First-principles data

[r²SCAN] Ca3Ag2Zn4 (C2/m): EFG tensor eigenvalue V_zz for Ag = 7.77 ×10²¹ V/m², η_Q(Ag) = 0.34
[r²SCAN] Pd3Ga2Al8 (Cmmm): Fermi-level DOS projected onto Pd 4d orbitals (per eV per Pd atom) = 0.12, Fermi-level DOS projected onto Ga 4s orbitals (per eV per Ga atom) = 0.027, Fermi-level DOS projected onto Ga 4p orbitals (per eV per Ga atom) = 0.17, Fermi-level DOS projected onto Al 3p orbitals (per eV per Al atom) = 0.17
[r2SCAN+rVV10] GeAt2 (R-3m, No. 166): energy spacing of the two uppermost valence bands = 0.71 eV
[r²SCAN] YMg3Ni (P21/m, No. 11): Im ε_inter at ħω = 0.5 eV = 103, Im ε_inter at ħω = 0.75 eV = 64, Im ε_inter at ħω = 1 eV = 49, Im ε_inter at ħω = 1.25 eV = 33, Im ε_inter at ħω = 1.5 eV = 26, Im ε_inter at ħω = 2 eV = 19
[r2SCAN+SOC] ZrCo6Zn6 (Immm, No. 71): m_orb(Zr) for M ∥ c = 0.000 μ_B, m_orb(Zr) for M ∥ a = -0.002 μ_B
[r²SCAN] Pd2Au8In (C2/m, No. 12): average QTAIM atomic volume of Pd = 15.5 Å3, average QTAIM atomic volume of Au = 18.1 Å3, average QTAIM atomic volume of In = 14.7 Å3
[r2SCAN+U] SrCrSn(PO4)3 (R-3): average QTAIM atomic volume of Sr = 18.6 Å3, average QTAIM atomic volume of Cr = 7.7 Å3, average QTAIM atomic volume of Sn = 9.5 Å3, average QTAIM atomic volume of P = 2.8 Å3, average QTAIM atomic volume of O = 15.5 Å3
[r²SCAN] Mg2GaAl3 (R-3m, No. 166): reflectance dip wavelength = 690 nm, R at the reflectance dip = 80 %